| Compound | Space group | Method | Result |
|---|---|---|---|
| rhombohedral CsMnCl₃ | R3m, no. 160 | B3LYP | largest local magnetic moment (spin contribution) 4.482 μ_B |
| orthorhombic PbSn₃O₈ | Cmmm, no. 65 | PBEsol | enthalpy of formation -1.55 eV per atom |